At the r2SCAN+rVV10 level, C₁₀H₁₈O₄ (space group P1̄) shows a modulus of rigidity of 6.3 GPa, a Young modulus of 16.4 GPa, a Poisson's ratio (μ) of 0.30, a mass per unit volume of 1.32 g cm⁻³, a hydrostatic bulk modulus of 12.8 GPa and a universal elastic anisotropy (AU) of 3.1.